| Compound | Symmetry | Case | Method | Remark | Result |
|---|---|---|---|---|---|
| [In(H2O)6]^3+ + C4H4NO2^- <=> [In(C4H4NO2)(H2O)5]^2+ + H2O (aqueous) | - | ligand, in any protonation state: succinimidate | ωB97M-V/SMD//B3LYP-D4 with 12 explicit outer waters plus a DLPNO-CCSD(T) correction found without them | the same calculation in ωB97M-V/SMD missed its lab check; the method's mean absolute error on like measurements is 2.3 log units; a structure keeps a stray imaginary mode | log10 of the binding constant at 25 °C 9.3 |
| gaseous Fe(CO)3(NCMe)⁻ | - | doublet, anion of: (acetonitrile)tricarbonyliron | PBE0-D3(BJ)//ωB97X-D3(BJ) | - | electronic energy of the quartet relative to the doublet 0.47 eV |
| splitting of surface-bound WBr into adsorbed tungsten and bromine atoms on Si-terminated tetragonal WSi2(112) | - | - | optB88-vdW//rev-vdW-DF2 | the same calculation in rev-vdW-DF2 missed its lab check | activation barrier from the adsorbed reactant 1.19 eV |
| two-atom system of uncharged Cs and Ta in free space | - | vs. E_cm, classical scattering on the repulsive part of V(r), lowest state found | scalar-relativistic PBE0 | not checked against measurements | momentum-transfer cross section (at 100 eV) 5.95 Å²; momentum-transfer cross section (at 300 eV) 3.80 Å²; momentum-transfer cross section (at 1000 eV) 2.15 Å²; momentum-transfer cross section (at 3000 eV) 1.20 Å² |
| CH2OH* on Ru(0001) at an EtCp precoverage of 1.9 nm⁻² | - | supercell area of 1.59 nm² | RPBE//rev-vdW-DF2 | the same calculation in rev-vdW-DF2 missed its lab check on clean surfaces | formation energy (against CH4(g), H2O(g) and H2(g)) 2.06 eV |
| dangling bond on an N atom bonded to three Ga, near Si3N4/polar-Al0.25Ga0.75N interfaces | - | 0.9 Å into the Al0.25Ga0.75N from interface 2, the N face, (000-1), of Al0.25Ga0.75N against Si3N4, total charge 0, reaction: N-H + H′2 → N-H′ + HH′ | RPBE | one path at one site in one model; an end point may not be fully relaxed; not checked against measurements | energy of the initial state relative to the neutral passivated site alone and H2 in the gas 1.22 eV |
| interstitial H in amorphous In-Ga-Zn oxide (In:Ga:Zn = 3:1:1) | - | mean over samples, Fermi level at the conduction band minimum, against ½H2 | hybrid DFT (HSE06) | a learned potential made the glass; not checked against measurements | formation energy at the most stable site (charge +1) -1.34 eV; formation energy at the most stable site (charge -1, counting only the hydride at -1) 0.97 eV |
| cubic Au (gold) | Fm-3m, No. 225 | unsupported nanowire of diameter 1.33 nm with its axis along [110], made, longitudinal transport at 300 K, 23 atoms per period | PBEsol + non-self-consistent spin-orbit coupling on rescaled r2SCAN geometries | not checked against measurements | ballistic conductance (Fermi level shifted by -0.2 eV) 16.9 G₀; ballistic conductance (Fermi level shifted by -0.1 eV) 16.7 G₀; ballistic conductance (Fermi level shifted by +0.1 eV) 14.5 G₀; ballistic conductance (Fermi level shifted by +0.2 eV) 15.0 G₀ |
| α-tin monoxide | P4/nmm, No. 129 | vacant O site, charge state +2 | DFT (r2SCAN) | such values missed their lab check, which had only other elements | initial-state Sn 3d binding-energy shift from the perfect crystal (mean over 4 atoms 2.4 Å from the defect's centre) 0.51 eV; initial-state Sn 3d binding-energy shift from the perfect crystal (mean over 4 atoms 4.3 Å from the defect's centre) 0.18 eV |
| cubic Si (silicon) | Fd-3m, No. 227 | Fe substituting for Si at an undissociated screw dislocation, Burgers vector 1/2⟨110⟩, line along ⟨110⟩, core structure: glide set, reconstructed with a double period, one defect per 15.4 Å of line | HSE06 on r2SCAN geometries | the same calculation in r2SCAN missed its lab check | binding energy to the dislocation (positive if they attract, Fermi level at mid-gap, charge 0 at the core and -1 in the bulk) 1.29 eV; binding energy to the dislocation (positive if they attract, charge 0) 1.47 eV; binding energy to the dislocation (positive if they attract, charge -1) 1.07 eV |
| S interstitial impurity inside a free-standing trigonal-prismatic (2H) MoS2 monolayer | - | - | r2SCAN+rVV10 | - | most stable charge with Fermi level in mid gap 0.00 e |
| hydroxylated α-Al2O3(0001) with 15.3 bridging OH/nm² | - | reaction O-H* + Zr(NMe2)4 → O-Zr(NMe2)3* + HNMe2 (first ligand exchange), 1.37 nm² supercell | r2SCAN+rVV10 | - | length of the new Zr-O bond in the product 2.07 Å |
| the aqueous cleavage of the Ge-Si bond of Ge(GeH3)2(OH)-SiH3 (a cluster model of SiGe) by F⁻ | - | 3 further explicit waters, etchant at 1 mol/L, direct path with no adduct | PBE0-D3(BJ)/SMD//B3LYP-D4 | this method missed its lab check; the change with temperature is unreliable; ωB97M-V's barriers for Ge and SiGe are far above those from measured etch rates | log10 of the Eyring rate per bond in s⁻¹ (80 °C, 1 mol/L of etchant) -9.5 |
| interstitial H in amorphous In-Ga oxide (In:Ga = 1:1) | - | charge -1, with H bonded to Ga at 1.71 Å, Ga at 2.00 Å, and 2.36 Å from the nearest O | DFT (r2SCAN) | a learned potential made the glass; this method's wavenumbers just missed their lab check | highest harmonic wavenumber of H 1444 cm-1; Bader charge of H -0.51 e |
| aqueous cleavage of the Si-O bond of Si(OSi(OH)3)2(OH)-OSi(OH)3 (a cluster model of SiO2) by HF with H3O⁺ | - | 3 additional explicit water molecules, 1 M preassociated etchant, associative pathway | ωB97M-V/SMD//B3LYP-D4 | this method missed its lab check; the change with temperature is unreliable | Gibbs energy barrier at 80 °C (largest rise from the reactants or any minimum reached first) 76.7 kJ/mol; log10 of the Eyring rate per bond in s⁻¹ (80 °C, 1 mol/L of preassociated etchant) 1.5 |
| CoSi2 | - | (113) surface, fluorite structure, unreconstructed, terrace ending in a whole Si-Co-Si layer, vicinal to (111), lowest-energy edge termination in PBEsol at midway chemical potentials, whose least coordinated atom is Si with 5 neighbours, with 1 more Si atom per period than the crystal and its terraces would have | RPBE on rescaled PBEsol geometries | not checked against measurements | surface energy (chemical potentials midway between the pure elements' limits) 1.75 J/m² |